Simulation summary

r2SCAN+rVV10 predicts that BaLaCuSeS2 (No. 63) has a hole effective mass along the a axis of 0.68 m_e, a mh* (∥ c) of 1.9 m_e and a hole effective mass along the b axis of 3.3 m_e.
r2SCAN+rVV10 gives C11H6AgNO4 (No. 2) an effective mass of holes in a direction inclined at 12° to [1−1−1] of 7.7 m_e and an effective mass of holes in a direction inclined at 9° to [11−1] of 14 m_e.
r2SCAN gives NaClF6 (C2/m) a hole effective mass along the b axis of 7.5 m_e, a hole eff. mass (3° from a) of 22 m_e and a mh* (3° from c*) of 37 m_e.
r2SCAN gives ThAg2P2 (No. 164) a basal-plane hole effective mass of 0.42 m_e and a mh* (∥ c) of 1.0 m_e.
r2SCAN gives Ba3CrN4 (No. 62) a hole effective mass along the a axis of 1.3 m_e, a hole effective mass along the b axis of 2.1 m_e and a mh* (∥ c) of 4.2 m_e.
r2SCAN+rVV10 predicts that CeAg2Br8 (No. 12) has a hole mass 3° off the bc-plane normal of 1.0 m_e, a m* of holes at 3° from the c-axis of 3.3 m_e and a hole effective mass along the b axis of 4.0 m_e.
r2SCAN gives SrRhOsO6 (No. 149) a basal-plane hole effective mass of 15 m_e and a mh* (∥ c) of 8.0 m_e.
r2SCAN+rVV10 gives C18H14N2O4 (P-1) an effective mass of holes in a direction inclined at 4° to [111] of 2.7 m_e, a hole eff. mass (21° from a) of 12 m_e and an effective mass of holes in a direction inclined at 18° to [01−1] of 26 m_e.